Q: What does rev-vdW-DF2 give for an ordered monolayer of the thiol C18H38S (R-SH → RS* + ½ H2, R = octadecyl) on bare Rh(111) (4.02 molecules per nm², 1 per cell) (remark: this kind of calculation missed its lab check)?
A: The ML thickness (top atom of uncoated substrate to top atom of film, leaving out H) is 17.8 Å.

Q: What does rev-vdW-DF2 give for an ordered monolayer of the sulfonic acid C12H26O3S (R-SO3H → RSO3* + H*, R = dodecyl, H* on a surface anion) on HfO2(001) (monoclinic, clean surface) (2.53 molecules per nm², 2 per cell) (remark: this kind of calculation missed its lab check; includes a rearrangement of the surface)?
A: The ML thickness (top atom of uncoated substrate to top atom of film, leaving out H) is 9.3 Å.

Task: estimate the rev-vdW-DF2 result for an ordered monolayer of the carboxylic acid C12H24O2 (R-COOH → RCOO* + ½ H2, R = undecyl) on (111) face of bare copper (3.64 molecules per nm², 1 per cell) (remark: this kind of calculation missed its lab check).
Answer: ML thickness (top atom of uncoated substrate to top atom of film, leaving out H) 12.5 Å

Task: estimate the rev-vdW-DF2 result for an ordered monolayer of the thiol C18H38S (R-SH → RS* + H*, R = octadecyl, H* on a surface anion) on bare AlN(10-10) (4.32 molecules per nm², 2 per cell) (remark: this kind of calculation missed its lab check).
Answer: ML thickness (top atom of uncoated substrate to top atom of film, leaving out H) 19.7 Å

Q: What does rev-vdW-DF2 give for an ordered monolayer of the phosphonic acid C11H25O3P (R-PO(OH)2 → RPO3H* + ½ H2, R = undecyl) on (110) face of bare tungsten (3.54 molecules per nm², 1 per cell) (remark: this kind of calculation missed its lab check)?
A: The ML thickness (top atom of uncoated substrate to top atom of film, leaving out H) is 12.6 Å.

Task: estimate the rev-vdW-DF2 result for an ordered monolayer of the carboxylic acid C7H6O2 (R-COOH → RCOO* + H*, R = phenyl, H* on a surface anion) on clean TiO2 anatase (101) (5.17 molecules per nm², 2 per cell) (remark: this kind of calculation missed its lab check; protons moved, so the layer isn't quite the equation's product).
Answer: ML thickness (top atom of uncoated substrate to top atom of film, leaving out H) 6.3 Å

Task: estimate the rev-vdW-DF2 result for an ordered monolayer of the phosphonic acid C12H27O3P (R-PO(OH)2 → RPO3H* + ½ H2, R = dodecyl) on bare TiN(100) (3.2 molecules per nm², 2 per cell) (remark: this kind of calculation missed its lab check).
Answer: ML thickness (top atom of uncoated substrate to top atom of film, leaving out H) 12.0 Å

Task: estimate the rev-vdW-DF2 result for an ordered monolayer of the phosphonic acid C12H11O3P (R-PO(OH)2 → RPO3H* + H*, R = biphenyl-4-yl, H* on a surface anion) on clean (0001) facet of α-phase Al2O3 (5.11 molecules per nm², 2 per cell) (remark: this kind of calculation missed its lab check; protons moved, so the layer isn't quite the equation's product; includes a rearrangement of the surface).
Answer: ML thickness (top atom of uncoated substrate to top atom of film, leaving out H) 11.5 Å

Q: What does rev-vdW-DF2 give for an ordered monolayer of the alkene C8H8 (Si-H* + R-CH=CH2 → Si-CH2CH2R*, R = phenyl) on H/Si(111) (1 ML, on-top sites) (3.91 molecules per nm², 2 per cell) (remark: this kind of calculation missed its lab check)?
A: The ML thickness (top atom of uncoated substrate to top atom of film, leaving out H) is 6.8 Å.

Task: estimate the rev-vdW-DF2 result for an ordered monolayer of the phosphonic acid C10H6F17O3P (R-PO(OH)2 → RPO3H* + ½ H2, R = 1H,1H,2H,2H-perfluorodecyl) on bare Mo(110) (2.38 molecules per nm², 1 per cell) (remark: this kind of calculation missed its lab check).
Answer: ML thickness (top atom of uncoated substrate to top atom of film, leaving out H) 12.1 Å

Task: estimate the rev-vdW-DF2 result for an ordered monolayer of the carboxylic acid C11H5F17O2 (R-COOH → RCOO* + ½ H2, R = 1H,1H,2H,2H-perfluorodecyl) on (0001) face of bare ruthenium (2.27 molecules per nm², 1 per cell) (remark: this kind of calculation missed its lab check).
Answer: ML thickness (top atom of uncoated substrate to top atom of film, leaving out H) 11.8 Å

Task: estimate the rev-vdW-DF2 result for an ordered monolayer of the aminosilane C10H17NSi (O-H* + R-SiMe2(NMe2) → O-SiMe2R* + HNMe2, R = phenyl) on α-quartz SiO2(0001) surface with a geminal silanol density of 9.7 nm⁻² (2.44 molecules per nm², 2 per cell) (remark: this kind of calculation missed its lab check).
Answer: ML thickness (top atom of uncoated substrate to top atom of film, leaving out H) 5.2 Å